Calculated properties

With HSE, we obtain for Cd3S2Te (Cm, No. 8) (+4.5% biaxial (001) strain at constant perpendicular cell length) a calculated band gap Eg of 1.28 eV.